Calculated properties

compound	space group	case	functional	remark	result
ordered Na0.5Li0.5TaS2	P-3m1	neutral Li vacancy, 72 atoms per supercell	DD-RSH-CAM	doubtful	net spin moment of the cell 1 μB
ordered In0.125Ga0.5Al0.375N	Pm	neutral Ga vacancy (site 4 of 4), 64 atoms per supercell	DFT (PBEsol)	-	net spin moment of the cell 3 μB; largest spin moment on one atom 0.509 μB